Calculated properties

Calculations on lithium aluminum selenide (LiAlSe2) [I-42d] with DFT (r2SCAN) yield a modulus of rigidity of 20 GPa and a modulus of elasticity of 51 GPa.
With DFT (r2SCAN), we obtain for the Li-Cu-In compound Li2CuIn2 [R-3m] a modulus of rigidity of 34 GPa and a modulus of elasticity of 85 GPa.
With DFT (r2SCAN), we obtain for the (111) surface of Ni5Zn [Cmmm] a γ_surf of 2.2 J/m2.
With DFT (r2SCAN), we obtain for hafnium titanium nitride (HfTiN2) [R-3m] a bulk modulus B0 of 274 GPa.
Calculations on Hf4BN3 [C2/m] with DFT (r2SCAN) yield a heat of formation of -1.6 eV atom⁻¹.
Calculations on the Li-Co-Sn compound LiCoSn4 [I4/mcm] with r²SCAN+rVV10 yield a volume per atom of 20 Å3/atom.
Calculations on an interstitial gold atom in scandium gallium nitride (ScGa3N4) [Cm] with a hydrogen-like model (on r²SCAN's band mass) (remark: a hydrogen-like estimate) yield a donor transition level below the conduction band minimum of 0.02 eV.
With a hydrogen-like model (on r²SCAN+rVV10's band mass), we obtain for an interstitial hydrogen atom in mercury cadmium telluride (HgCd2Te3) [Cc] (remark: a hydrogen-like estimate) an ionization energy of the deepest defect level, measured from the nearer band edge of 0.01 eV and a donor transition level below the conduction band minimum of 0.01 eV.
With a fit to the RPA's screening (on r²SCAN's bands), we obtain for BaAu2O4 [I41/a] a screening parameter μ of 1.36 Å⁻¹.
Calculations on a neutral tellurium vacancy in Ag2GeTe3 [Imm2] (Te-rich conditions) with r²SCAN+rVV10 yield a defect formation energy of 1.3 eV.
With DFT (r2SCAN), we obtain for zirconium nickel antimonide (ZrNi15Sb4) [P4/mmm] a largest local moment of 0.14 Bohr magnetons, a magnetisation μ0M of 0.05 T and a Fermi-level spin polarization magnitude of 17 %.
Calculations on an interstitial fluorine atom in mercury zinc telluride (HgZn2Te3) [Cc] with the study of a defect in DD-RSH-CAM (with r²SCAN+rVV10's lattice and size correction) yield a donor level below the CBM (DD-RSH-CAM) of 1.61 eV, a DD-RSH-CAM acceptor transition level of the defect relative to the valence band maximum of 0.20 eV and a distance of the deepest charge transition level from the closer band edge, calculated with DD-RSH-CAM of 0.20 eV.
With DFT (PBEsol), we obtain for iron cobalt boride (FeCo3B4) [Pm] a volume per atom of 8 Å3/atom.
With DFT (r2SCAN), we obtain for the NaCl-type SrO (100) surface a r²SCAN adsorption energy E_ads of molecularly adsorbed N2 of -0.10 eV.
With r²SCAN0, we obtain for Bi11AsF36 [C2] a ρ of 8.20 g/cm3 and an E_compound − E_competing phases of 43 meV per atom.
With DFT (r2SCAN), we obtain for yttrium zinc silicide (Y2ZnSi3) [Imm2] a ρ of 4.74 g/cm3, an E_compound − E_competing phases of -9 meV per atom, an atomization energy per atom of 4.67 eV atom⁻¹ and a density of states at the Fermi energy of 0.18 per eV per atom.